DFT results

Calculations on the (001) face of barium scandium oxide BaSc2O (P-4m2) with r2SCAN yield a surface energy γ of 0.32 J/m².
With r2SCAN, we obtain for the (100) face of cesium tin telluride Cs3SnTe3 (C2/c) a surface energy γ of 0.19 J/m².
With r2SCAN+rVV10, we obtain for the (010) surface of Pb4Bi5Te5 (Imm2) a surface energy γ of 0.35 J/m².
Calculations on the (21-1) face of hafnium vanadium silicide Hf2V2Si3 (P2_1/c) with r2SCAN yield a surface energy γ of 2.17 J/m².
With r2SCAN, we obtain for the (101) face of nickel diantimonide (Pnnm) (nonmagnetic calculation) a surface energy γ of 0.62 J/m².
Calculations on the (101) face of niobium boride Nb2B3 (Cmcm) with r2SCAN yield a surface energy γ of 2.71 J/m².
With r2SCAN+rVV10, we obtain for the (10-10) face of cesium silver telluride CsAgTe (R-3) (remark: perhaps lowered by a distortion) a surface energy γ of 0.27 J/m².
With r2SCAN+rVV10, we obtain for the (010) face of Zn2InAsTe2 (Imm2) a surface energy γ of 0.39 J/m².
With r2SCAN+rVV10, we obtain for the (211) face of defect chalcopyrite cadmium thioaluminate a surface energy γ of 0.81 J/m².
With r2SCAN, we obtain for the (100) face of Ag8Al6RhHfF32 (P-1) (remark: perhaps lowered by a distortion) a surface energy γ of 0.53 J/m².
With r2SCAN, we obtain for the (10-14) face of scandium aluminum oxide Sc3AlO6 (R3) a surface energy γ of 1.69 J/m².
With r2SCAN, we obtain for the (0001) face of lanthanum scandium germanide LaScGe (P-62m) a surface energy γ of 1.15 J/m².
Calculations on the (110) surface of Cs8TlPb8Br23 (Cm) with r2SCAN+rVV10 (remark: perhaps lowered by a distortion) yield a surface energy γ of 0.23 J/m².
With r2SCAN+rVV10, we obtain for the (11-22) face of lithium strontium arsenide LiSrAs (P-6m2) a surface energy γ of 0.79 J/m².
With r2SCAN, we obtain for the (10-12) face of ThAgZn intermetallic (P6_3/mmc) a surface energy γ of 1.11 J/m².
With r2SCAN+rVV10, we obtain for the (110) face of ordered MgSn0.5Ge0.5P2 (Pc) (remark: may be polar) a surface energy γ of 0.89 J/m².
With r2SCAN+rVV10, we obtain for the (301) face of α-tin monosulfide (Pnma) a surface energy γ of 0.33 J/m².
With r2SCAN, we obtain for the (010) face of SrLaAlTaO5N (Imm2) a surface energy γ of 1.52 J/m².
Calculations on the (101) surface of ZrSiSb (Pnma) with r2SCAN yield a surface energy γ of 1.03 J/m².
With r2SCAN, we obtain for the (100) face of K2NiF4-type Sr2ZrO4 a surface energy γ of 0.99 J/m².
With r2SCAN, we obtain for the (01-17) face of niobium rhenium platinum boride Nb2RePtB5 (P-3m1) a surface energy γ of 1.75 J/m².
Calculations on the (100) face of Zr4W3Re5 intermetallic (Pm) with r2SCAN yield a surface energy γ of 2.89 J/m².
With r2SCAN, we obtain for the (100) face of Fe4Ni5Al10 intermetallic (P4/m) a surface energy γ of 2.00 J/m².
Calculations on the (21-1) surface of K3BiO (P21/m) with r2SCAN+rVV10 yield a surface energy γ of 0.33 J/m².